DFT results

With r2SCAN+rVV10, we obtain for the reaction Nb-O + NH3 → Nb-NH2 + H-O of one molecule with one Nb-O bond in amorphous Nb2O5 (at one 1.84 Å bond picked for a low transition state, with the attacked Nb bonded to 5 O, and the leaving O to 2 Nb at an angle of 132° to the bond, at the transition state) (remark: a learned potential made the glass; other bonds change too) a Bader charge of the attacked Nb of 2.81 e, a Bader charge of the leaving O of -1.19 e, a Bader charge of the molecule's N of -1.37 e and a Bader charge of the transferred H of 0.61 e.